- clean Si(100)-p(2×2) surface with buckled dimers, etch step SF4(g) → F (on 1 Si) + SF3 (on 1 Si) (SF4 breaking its S-F bond), in-plane cell area of 1.18 nm²: HSE06-D3(BJ)//r²SCAN+rVV10 (remark: its k-points omit Γ, so the gap may be too wide) calculated gap between the highest occupied and lowest unoccupied levels of the thin slab before reaction, including surface states 0.80 eV, highest occupied level of the slab relative to the vacuum level before reaction -5.50 eV, E_LUMO − E_vac of the slab before reaction -4.70 eV, calculated bandgap of the thin slab with surface states in the adsorbed-product configuration 0.97 eV
- amorphous SiO₂ with 1.4 × 10¹⁴ free OH groups/cm², etch step (*O)3SiF + HF(g) + HF(g) → (*O)2SiF2 + *OH + HF(g) (HF breaking the Si-O back bond, with a second HF as the proton's relay), attack on the 1.66 Å bond of the Si with pre-reaction bonds to F (1.58 Å) and O (1.62, 1.64, 1.66 Å), in a cell of 1.45 nm²: HSE06-D3(BJ)//r²SCAN+rVV10 (remark: one patch of a glass that a learned potential made; one site of one small amorphous model; the surface is metastable, as it has a lower form) calculated gap between the highest occupied and lowest unoccupied levels of the thin slab before reaction, including surface states 6.88 eV, highest occupied level of the slab relative to the vacuum level before reaction -9.00 eV, E_LUMO − E_vac of the slab before reaction -2.13 eV, calculated electronic gap of the thin slab model at the TS geometry, counting surface states 6.87 eV, calculated band gap E_g of the thin slab after reaction (surface states included, any gas-phase product removed) 7.12 eV, E_HOMO − E_vac of the slab (after the step, any gaseous product desorbed) -9.23 eV